formula & space group & theory & result \\
\hline
SrCaCoN$_2$ & C2/m & DFT (r2SCAN) & energy lowering from the most stable collinear to a spiral spin structure 0.4 meV per magnetic atom \\
CoO & P4$_2$/mnm & r2SCAN+U & energy lowering from the most stable collinear to a spiral spin structure 0.0 meV per magnetic atom; magnitude of the spin-spiral wave vector q 0 ° per nm; angular deviation δθ from collinearity for the nearest twisted spin pair in the magnetic spiral 0.00 deg; relative reduction in the energy cost of a spin twist due to competing magnetic couplings 10 % \\
LiPb$_4$MnTa$_5$S$_{11}$ & P3m1 & r2SCAN+rVV10 & energy lowering from the most stable collinear to a spiral spin structure 34.3 meV per magnetic atom; real-space periodicity of the spiral magnetic order 5 Å; angular deviation δθ from collinearity for the nearest twisted spin pair in the magnetic spiral 60 deg; magnitude of the spin-spiral wave vector q 714 ° per nm \\
MnCoNi$_2$Ge$_2$ & Pmma & DFT (r2SCAN) & energy lowering from the most stable collinear to a spiral spin structure 0.0 meV per magnetic atom; magnitude of the spin-spiral wave vector q 0 ° per nm; angular deviation δθ from collinearity for the nearest twisted spin pair in the magnetic spiral 0.00 deg \\
Li6MnV2O6 & P-3m1 & r2SCAN+U & energy lowering from the most stable collinear to a spiral spin structure 8.9 meV per magnetic atom; magnitude of the spin-spiral wave vector q 775 ° per nm; real-space periodicity of the spiral magnetic order 5 Å; angular deviation δθ from collinearity for the nearest twisted spin pair in the magnetic spiral 60 deg \\
Mg$_4$VO$_5$ & C2/m & r2SCAN+U & energy lowering from the most stable collinear to a spiral spin structure 0.0 meV per magnetic atom; angular deviation δθ from collinearity for the nearest twisted spin pair in the magnetic spiral 0.00 deg; magnitude of the spin-spiral wave vector q 0 ° per nm \\
Ba3Gd4O9 & R32 & DFT (r2SCAN) & energy lowering from the most stable collinear to a spiral spin structure 0.0 meV per magnetic atom; angular deviation δθ from collinearity for the nearest twisted spin pair in the magnetic spiral 0.00 deg; magnitude of the spin-spiral wave vector q 0 ° per nm \\
Hf$_6$FeAl$_2$ & P$\bar{6}$2m & DFT (r2SCAN) & energy lowering from the most stable collinear to a spiral spin structure 0.0 meV per magnetic atom; magnitude of the spin-spiral wave vector q 0 ° per nm; angular deviation δθ from collinearity for the nearest twisted spin pair in the magnetic spiral 0.00 deg \\
Bi3FeO6 & Cmc21 & r2SCAN+U & energy lowering from the most stable collinear to a spiral spin structure 0.0 meV per magnetic atom; angular deviation δθ from collinearity for the nearest twisted spin pair in the magnetic spiral 0.00 deg; magnitude of the spin-spiral wave vector q 0 ° per nm \\
Cr$_2$W$_2$O$_9$ & C2/c & DFT (r2SCAN) & energy lowering from the most stable collinear to a spiral spin structure 0.0 meV per magnetic atom; magnitude of the spin-spiral wave vector q 0 ° per nm; angular deviation δθ from collinearity for the nearest twisted spin pair in the magnetic spiral 0.00 deg \\
MnFeF$_5$ & C2/c & r2SCAN+U & energy lowering from the most stable collinear to a spiral spin structure 0.0 meV per magnetic atom; magnitude of the spin-spiral wave vector q 0 ° per nm; angular deviation δθ from collinearity for the nearest twisted spin pair in the magnetic spiral 0.00 deg; relative reduction in the energy cost of a spin twist due to competing magnetic couplings 75 % \\
Ir$_2$MnGa & Fm$\bar{3}$m & DFT (r2SCAN) & energy lowering from the most stable collinear to a spiral spin structure 0.0 meV per magnetic atom; magnitude of the spin-spiral wave vector q 0 ° per nm; angular deviation δθ from collinearity for the nearest twisted spin pair in the magnetic spiral 0.00 deg \\